r2SCAN+rVV10 run on Co2ZnGe [P4/mmm], (110) facet, 4.0 Å thin film finished: work function = 4.63 eV
DFT-PBEsol run on Mn3Co4Ga [I4/mmm], (100) surface, 4.0 Å film finished: work function = 4.59 eV
DFT-r2SCAN run on NiCu4 [I4/mmm], (101) facet, 9.9 Å thin film finished: work function = 4.57 eV
optB88-vdW run on TaWN [P31m], (10-10) facet, 18.0 Å thin film finished: work function = 4.45 eV
DFT-HSE06 run on HfPt2Au [P4/mmm], (110) facet, 12.2 Å thin film finished: work function = 4.84 eV
DFT-r2SCAN run on Rh4CoAl5 [P4/mmm], (110) facet, 8.3 Å thin film finished: work function = 4.85 eV
DFT-HSE06 run on Y8Al [I4/mmm], (101) facet, 8.7 Å thin film finished: work function = 2.93 eV
r2SCAN+D3(BJ)-ATM run on Hf5MoRu4 [P4/mmm], (110) facet, 6.8 Å thin film finished: work function = 4.45 eV